DFT results

r2SCAN+rVV10 predicts that Ca3BiTe (Cmce, no. 64) has a mean Bader atomic volume of calcium of 16.6 Å^3, a mean Bader atomic volume of bismuth of 58.9 Å^3 and a mean Bader atomic volume of tellurium of 48.6 Å^3.
r2SCAN gives MgPd6As2 (C2/m, no. 12) a (ρλ)_max (worst transport axis) of 27.0 ×10⁻¹⁶ Ω m².
r2SCAN gives CaY2Ag6 (P6/mmm, no. 191) an interband imaginary permittivity ε″ at 3 eV of 4.5 and an interband imaginary permittivity ε″ at 5 eV of 5.1.
r2SCAN+rVV10 gives Sr2AuP (Fm-3m, no. 225) a formation energy per atom of -1.0 eV atom⁻¹.
r2SCAN predicts that Ba2Ir3PdSn4 (P-4m2) has an interband imaginary permittivity ε″ at 3 eV of 8.1 and an interband imaginary permittivity ε″ at 5 eV of 6.7.
r2SCAN gives Ca8IrPd2 (Cm, no. 8) a mean atomic volume of 30 Å³ per atom.
r2SCAN gives Nb6RuPd (Pm-3, no. 200) a bare Drude plasma energy of 3.60 eV, an energy of the lowest-lying plasmon of 10.41 eV, a localised surface plasmon Q factor (−ε_1/ε_2) for 633 nm light of 0.32, a fraction of incident sunlight absorbed by an opaque specimen of 32 %, a VLT (10 nm film) of 12 % and a mean interband ε″ (800–2500 nm) of 70.
r2SCAN predicts that ordered Ba0.8Ca0.2Mg (P4/mmm, no. 123) has a formation energy per atom of -0.1 eV atom⁻¹.
r2SCAN+rVV10 predicts that Ca3LaTe4 (Cmmm) has a DOS at the Fermi level (SOC included) of 0.29 per eV per atom.
r2SCAN predicts that Co2AlSi2 (P-3m1, no. 164) has an EFG V_zz (Co) of 0.81 ×10²¹ V/m², an EFG asymmetry parameter η at the Co site of 0.00, a magnitude of C_Q(Co) of 8.19 MHz, a max. NQR freq. (Co) of 1.75 MHz, an EFG V_zz (Al) of 4.17 ×10²¹ V/m² and an EFG asymmetry parameter η at the Al site of 0.00.
r2SCAN predicts that CaScPt2Ga4 (Amm2, no. 38) has a bare Drude plasma energy of 4.70 eV, a smallest eigenvalue of the unscreened plasma frequency tensor of 4.18 eV, an energy of the lowest-lying plasmon of 14.10 eV, a localised surface plasmon Q factor (−ε_1/ε_2) for 633 nm light of 0.02, a fraction of incident sunlight absorbed by an opaque specimen of 41 % and a VLT (10 nm film) of 24 %.
r2SCAN predicts that TaWMo2 (Imm2, no. 44) has an interband imaginary permittivity ε″ at 3 eV of 24 and an interband imaginary permittivity ε″ at 5 eV of 21.
r2SCAN+U+rVV10 gives KAgMnCl4 (P2_1/m, no. 11) an EFG V_zz (Mn) of 2.94 ×10²¹ V/m², an EFG asymmetry parameter η at the Mn site of 0.62, a magnitude of C_Q(Mn) of 23.4 MHz and a max. NQR freq. (Mn) of 6.61 MHz.
r2SCAN predicts that TaCu5Zn4 (P4/mmm, no. 123) has a shear modulus G of 50.2 GPa, an E of 135 GPa, a Poisson ratio (ν) of 0.35, a crystallographic density D_x of 9.78 g cm⁻³, a bulk modulus of 146 GPa and a universal anisotropy index (5G_V/G_R + K_V/K_R − 6) of 4.5.
r2SCAN+rVV10 gives KNaSrBr4 (Imma, no. 74) an electron effective mass along b of 0.37 mₑ, an electron effective mass along [100] of 0.40 mₑ and an electron effective mass m_e* along the c direction of 0.49 mₑ.
r2SCAN predicts that TiVInC (P-6m2, no. 187) has an interband imaginary permittivity ε″ at 0.5 eV of 39, an interband imaginary permittivity ε″ at 0.75 eV of 34, an interband imaginary permittivity ε″ at 1 eV of 32, an interband imaginary permittivity ε″ at 1.25 eV of 27, an interband imaginary permittivity ε″ at 1.5 eV of 27 and an interband imaginary permittivity ε″ at 2 eV of 18.
r2SCAN+rVV10 gives GaPH4Cl4 (I4_1/a, no. 88) a hole effective mass m_h* in the (001) plane of 4.5 mₑ and a c-axis hole effective mass of 18 mₑ.
r2SCAN gives Ti7Nb3 (Immm, no. 71) a shortest Ti–Nb distance of 2.67 angstrom and a d_NN(Ti–Ti) of 2.77 angstrom.
r2SCAN predicts that SrNF (C2/m, no. 12) has a C11 of 112 GPa, a C12 of 48.6 GPa, a C13 of 49.7 GPa, a C22 of 114 GPa, a C23 of 44.7 GPa and a C33 of 118 GPa.
r2SCAN gives Rh2Zn5 (Pbam) a d_NN(Zn–Zn) of 2.45 angstrom and a shortest Rh–Zn distance of 2.54 angstrom.
r2SCAN gives V5Ge3B (P6_3/mcm, no. 193) a V 3d electron count per atom (filled states) of 4.0, a mean energy of the filled vanadium 3d states measured from the Fermi level of -2.22 eV, a Ge 4s electron count per atom (filled states) of 1.3, a mean energy of the filled germanium 4s states measured from the Fermi level of -9.74 eV, a Ge 4p electron count per atom (filled states) of 3.0 and a mean energy of the filled germanium 4p states measured from the Fermi level of -3.96 eV.
r2SCAN predicts that Zn9GaAl2 (P4/mmm, no. 123) has a mean atomic volume of 15 Å³ per atom.
r2SCAN gives Ca8Cu3In4N5 (Immm) an electronic DOS at the Fermi energy of 0.12 per eV per atom.
r2SCAN+rVV10 predicts that La6SiSe2S3 (C2/m) has a bare Drude plasma energy of 3.16 eV, a smallest eigenvalue of the unscreened plasma frequency tensor of 2.65 eV, an energy of the lowest-lying plasmon of 11.86 eV, a fraction of incident sunlight absorbed by an opaque specimen of 55 %, a VLT (10 nm film) of 62 % and a width of the photon-energy range with hyperbolic dispersion of 0.00 eV.
r2SCAN gives Ca4Ag3Al (Pmm2, no. 25) a ⟨q_Bader⟩(Ca) of 1.33 e, a ⟨q_Bader⟩(Ag) of -1.47 e and a ⟨q_Bader⟩(Al) of -0.92 e.
r2SCAN predicts that Y2MgRh4As3 (P-4m2, no. 115) has a small-sphere absorption in water over the 400–700 nm range of 16 μm²/μm³ and a small-sphere absorption in water over the 700–1350 nm range of 6.8 μm²/μm³.
r2SCAN predicts that WIr8 (I4/mmm) has a small-sphere absorption in water over the 400–700 nm range of 6.8 μm²/μm³ and a small-sphere absorption in water over the 700–1350 nm range of 2.6 μm²/μm³.
r2SCAN gives IrPt3Si4 (Pm, no. 6) a shear modulus G of 89.4 GPa, an E of 234 GPa, a Poisson ratio (ν) of 0.31, a crystallographic density D_x of 12.5 g cm⁻³, a bulk modulus of 205 GPa and a universal anisotropy index (5G_V/G_R + K_V/K_R − 6) of 0.34.
r2SCAN+rVV10 predicts that Ba7SeS5 (Cmcm) has a Ba 5p electron count per atom (filled states) of 6.0, a mean energy of the filled barium 5p states measured from the Fermi level of -14.55 eV, a Se 4p electron count per atom (filled states) of 5.4, a mean energy of the filled selenium 4p states measured from the Fermi level of -3.82 eV, a S 3p electron count per atom (filled states) of 5.4 and a mean energy of the filled sulfur 3p states measured from the Fermi level of -3.78 eV.
r2SCAN predicts that Ru2NbIn (Fm-3m, no. 225) has a mean atomic volume of 16 Å³ per atom.
r2SCAN shifted to the HSE06 gap gives NaCu(CO3)2 (R-3, no. 148) a calculated absorption onset relative to the band gap of 0.06 eV, a photon energy at which the direct absorption coefficient reaches 10 μm⁻¹ of 2.16 eV, a direct absorption coefficient at 589 nm of 0.00 per μm and a limiting efficiency of a 0.5-micrometre-thick solar cell based on the direct absorption spectrum of 18.8 %.
r2SCAN predicts that BaPuTiO6 (P-31c, no. 163) has a net magnetization of 0.2 μB/atom.